Calculated properties

## SrSnHf2O6 (#146), neutral oxygen-site vacancy (V_O) (next to 2 Hf and 1 Sn), 30-atom host supercell, chemical potentials taken from the elemental phases
MACE-MPA-0 (machine-learned potential) results
defect formation energy: 5.2 eV

## Mn3Si2Te6 (#163), neutral tellurium-on-silicon antisite (Te_Si), 44-atom host supercell, chemical potentials taken from the elemental phases
r2SCAN meta-GGA results
remark: not the ground state
defect formation energy: 1.5 eV

## Te2As2Se, neutral tellurium-on-selenium antisite (Te_Se) in a sheet, 60-atom host supercell, chemical potentials taken from the elemental phases
PET-OMAD-S (machine-learned potential) results
defect formation energy: 0.4 eV

## FePt6Cu (#225), neutral iron-site vacancy (V_Fe), 32-atom host supercell, chemical potentials taken from the elemental phases
TM results
remark: not the ground state; doubtful: it includes the strain energy of another functional's geometry
defect formation energy: 2.0 eV

## La2AuCu2 (P4/mbm), neutral Au vacancy, 30-atom cell, from the pure elements
r2SCAN+SOC results
remark: doubtful: it includes the strain energy of another functional's geometry
defect formation energy: 2.1 eV

## Rb2LaBiS4 (#10), neutral sulfur-site vacancy (V_S) (next to 2 Bi and 1 La), 32-atom host supercell, chemical potentials taken from the elemental phases
SOGGA results
remark: doubtful: it includes the strain energy of another functional's geometry
defect formation energy: 2.7 eV

## Sn3Ge3Se5Te (#1), neutral tin-site vacancy (V_Sn) (next to 5 Se and 1 Te), 36-atom host supercell, chemical potentials taken from the elemental phases
GGA-PBEsol results
defect formation energy: 1.0 eV

## CuAl5 (P-6m2), neutral Cu-on-Al antisite (site 2 of 3), 24-atom cell, Cu-rich
LAK results
remark: doubtful: it includes the strain energy of another functional's geometry
defect formation energy: -0.1 eV

## Pb4F7I (#63), neutral iodine-on-lead antisite (I_Pb) (8-fold site), 24-atom host supercell, chemical potentials taken from the elemental phases
DFT-LDA results
remark: doubtful: it includes the strain energy of another functional's geometry
defect formation energy: 5.6 eV

## Hf2Ti4In3 (#12), neutral oxygen at an interstitial site (O_i), 27-atom host supercell, chemical potentials taken from the elemental phases
MS1 results
remark: doubtful: it includes the strain energy of another functional's geometry
defect formation energy: -4.6 eV

## Cr2Rh3 (#139), neutral oxygen at an interstitial site (O_i), 25-atom host supercell, Cr-rich regime
r2SCAN meta-GGA results
defect formation energy: -1.4 eV

## Mg3HfNi8 (#8), neutral nickel-site vacancy (V_Ni) (site 1 of 4), 36-atom host supercell, chemical potentials taken from the elemental phases
HSE06 hybrid DFT results
remark: doubtful: it includes the strain energy of another functional's geometry
defect formation energy: 1.4 eV

## MgPtAl (#62), neutral aluminum interstitial (Al_i), 24-atom host supercell, chemical potentials taken from the elemental phases
vdW-DF-cx results
remark: doubtful: it includes the strain energy of another functional's geometry
defect formation energy: 2.2 eV

## Zr4InSiC2 (#187), neutral zirconium-site vacancy (V_Zr) (site 2 of 2), 32-atom host supercell, chemical potentials taken from the elemental phases
MACE-MPA-0 (machine-learned potential) results
defect formation energy: 4.2 eV

## CaAuCu4 (#216), neutral nitrogen at an interstitial site (N_i), 24-atom host supercell, chemical potentials taken from the elemental phases
GGA-PBEsol results
defect formation energy: 1.2 eV

## Pb2CdSeTe2 (#156), neutral cadmium-on-tellurium antisite (Cd_Te) (next to 6 Pb), 24-atom host supercell, chemical potentials taken from the elemental phases
DFT-LDA results
remark: doubtful: it includes the strain energy of another functional's geometry
defect formation energy: 2.1 eV

## VPd9Zn2 (#123), neutral zinc-site vacancy (v_Zn), 48-atom host supercell, chemical potentials taken from the elemental phases
BEEF-vdW results
remark: doubtful: it includes the strain energy of another functional's geometry
defect formation energy: 2.2 eV

## IrRhCoAl3 (Pmm2), neutral Co vacancy (site 1 of 2), 48-atom cell, from the pure elements
GGA-PBEsol results
defect formation energy: 1.1 eV

## TiSi5C6 (#146), neutral silicon-site vacancy (V_Si) (site 1 of 3), 48-atom host supercell, chemical potentials taken from the elemental phases
MACE-MPA-0 (machine-learned potential) results
defect formation energy: 5.7 eV

## In7GaSe8 (#156), neutral gallium interstitial (Ga_i), 48-atom host supercell, chemical potentials taken from the elemental phases
SevenNet-l3i5+D3(BJ) (machine-learned potential) results
defect formation energy: 0.5 eV

## ThFe4P12 (Im-3), neutral Fe vacancy, 34-atom cell, from the pure elements
TPSS results
remark: doubtful: it includes the strain energy of another functional's geometry
defect formation energy: 4.7 eV

## Fr2HCl (#166), neutral francium interstitial (Fr_i), 28-atom host supercell, chemical potentials taken from the elemental phases
SOGGA results
remark: doubtful: it includes the strain energy of another functional's geometry
defect formation energy: 1.8 eV

## NbPtCu (#187), neutral platinum-site vacancy (V_Pt), 36-atom host supercell, chemical potentials taken from the elemental phases
PET-OMAD-S (machine-learned potential) results
defect formation energy: 2.2 eV

## Hf4AuC2S (P-6m2), neutral S vacancy, 32-atom cell, from the pure elements
HSE06 hybrid DFT results
remark: doubtful: it includes the strain energy of another functional's geometry
defect formation energy: 4.1 eV

## Au2Cu (#189), neutral copper-site vacancy (V_Cu) (site 2 of 2), 27-atom host supercell, Au-rich regime
PET-MAD-S 1.6 (machine-learned potential) results
defect formation energy: 0.4 eV

## Mg3Y (#221), neutral yttrium-site vacancy (V_Y), 32-atom host supercell, Y-rich regime
LAK results
remark: doubtful: it includes the strain energy of another functional's geometry
defect formation energy: 2.1 eV

## Sr3In7Ga4 (#2), neutral strontium-on-indium antisite (Sr_In) (5-fold site), 28-atom host supercell, chemical potentials taken from the elemental phases
r2SCAN meta-GGA results
remark: doubtful: a reported test of magnetic order or of stability may not show what is said of it
defect formation energy: 0.2 eV

## Ca3Cu2Zn2Sb4 (#164), neutral zinc-on-copper antisite (Zn_Cu), 44-atom host supercell, chemical potentials taken from the elemental phases
HSE06 hybrid DFT results
remark: doubtful: it includes the strain energy of another functional's geometry
defect formation energy: 0.9 eV

## Ta2WCN2 (#1), neutral tungsten-site vacancy (V_W), 36-atom host supercell, chemical potentials taken from the elemental phases
HSE06 hybrid DFT results
remark: doubtful: it includes the strain energy of another functional's geometry
defect formation energy: 4.2 eV

## cubic perovskite TlMnCl3, neutral thallium-site vacancy (V_Tl), 30-atom host supercell, chemical potentials taken from the elemental phases
MACE-MPA-0 (machine-learned potential) results
remark: doubtful
defect formation energy: 1.2 eV

## Na4BaAs2 (#166), neutral barium-on-sodium antisite (Ba_Na) (11-fold site), 28-atom host supercell, chemical potentials taken from the elemental phases
MACE-MPA-0 (machine-learned potential) results
defect formation energy: -0.5 eV

## Cu2Si (#189), neutral silicon-site vacancy (V_Si) (site 2 of 2), 27-atom host supercell, Si-rich regime
DFT-LDA results
remark: doubtful: it includes the strain energy of another functional's geometry
defect formation energy: 0.0 eV